First-principles data

GdY2Mg3Ru2Pt in Amm2 | r²SCAN | minimum Mg–Pt interatomic distance: 2.69 Å | minimum Mg–Ru interatomic distance: 2.80 Å | minimum Gd–Ru interatomic distance: 2.97 Å | minimum Y–Ru interatomic distance: 2.98 Å
Mg3Pt2Zn4 in P-3m1, #164 | r²SCAN | interband contribution to ε_2 at 3 eV: 12 | interband contribution to ε_2 at 5 eV: 5.3
Hf3Ga5 in Cmcm, #63 | r²SCAN | nearest-neighbour spacing d(Ga–Ga): 2.57 Å | minimum Hf–Ga interatomic distance: 2.68 Å
Y3HfRu4 in R-3m, #166 | r²SCAN | DOS at the Fermi level: 0.54 per eV per atom
SrRh2Ir in R-3m, #166 | r²SCAN | μ_0M: 0.041 T | spin polarisation P(E_F): -18 %
Li3Y2NpSe6 in C2/m, #12 | r²SCAN | electron effective mass: 0.43 m_e
Li8PbO6 in R-3, #148 | r²SCAN | mean Bader atomic volume of lithium: 2.9 Å³ | mean Bader atomic volume of lead: 13.7 Å³ | mean Bader atomic volume of oxygen: 16.7 Å³
Hf4SnAsN2 in P-6m2, #187 | r²SCAN | DOS at the Fermi level: 0.27 per eV per atom